DFT results

When amorphous SiO2-BaO-GeO2-B2O3 (molar ratio 52.8:32.1:11.4:3.6) is calculated with r2SCAN+rVV10 (remark: a learned potential made the glass), the mean bond distance is 2.171 Å and the formation energy is -2.921 eV/atom.
When amorphous B44Si34Na22 oxide is calculated with r2SCAN+rVV10 (remark: a learned potential made the glass), the mean bond distance is 1.774 Å and the formation energy is -2.653 eV/atom.
We ran r2SCAN+rVV10 on amorphous Si0.57Mg0.37B0.06O0.58N0.68 (remark: a learned potential made the glass) and found that its mean bond distance is 1.850 Å and its formation energy is -1.913 eV/atom.
We ran r2SCAN+rVV10 on amorphous Si60B25Ca15 oxynitride with 13% N (remark: a learned potential made the glass) and found that its mean bond distance is 1.767 Å and its formation energy is -2.652 eV/atom.